Calculated properties

The (111) surface of diamond cubic Si (Fd-3m) (12.6 Å film, hydrogen-capped) was studied in DFT (PBEsol), where its surface energy γ relative to the bulk crystal and gas-phase H<sub>2</sub> equals 0.147 J m⁻².
Within PET-OMAD-S (machine-learned potential), Ge (111) (16.6 Å film, hydrogen-capped) is found to have a surface energy γ relative to the bulk crystal and gas-phase H<sub>2</sub> of 0.280 J m⁻².
3C-SiC (110) (4.6 Å film, hydrogen-capped) was studied in PET-MAD-S 1.6 (machine-learned potential), where its surface energy γ relative to the bulk crystal and gas-phase H<sub>2</sub> equals 0.083 J m⁻².
Within DFT (PBEsol), the (110) surface of zinc-blende SiGe (F-43m) (9.8 Å film, hydrogen-capped) is found to have a surface energy γ relative to the bulk crystal and gas-phase H<sub>2</sub> of 0.281 J m⁻².